{"compound": "TlNi2SbTe2", "space_group": "P63/mmc", "method": "DFT-r2SCAN", "net magnetic moment μ [μB/atom]": 0.00}
{"compound": "K3CuCl5", "space_group": "C2/c", "method": "r2SCAN+rVV10", "remark": "the magnetic order is undecided", "net magnetic moment μ [μB/atom]": 0.11}
{"compound": "K2Se2", "space_group": "P-62m", "method": "DFT-r2SCAN", "net magnetic moment μ [μB/atom]": 0.00}
{"compound": "KRuO3", "space_group": "R-3", "method": "r2SCAN+rVV10", "net magnetic moment μ [μB/atom]": 0.60}
{"compound": "CoFeVO5", "space_group": "C2/m", "method": "r2SCAN+U", "net magnetic moment μ [μB/atom]": 0.00}
{"compound": "CsKSe", "space_group": "Pnma", "method": "DFT-PBE", "net magnetic moment μ [μB/atom]": 0.00}
{"compound": "TlAgCd2Se4", "space_group": "I-42m", "method": "r2SCAN+rVV10", "net magnetic moment μ [μB/atom]": 0.00}
{"compound": "TlAgS", "space_group": "P21/m", "method": "optB86b-vdW", "net magnetic moment μ [μB/atom]": 0.00}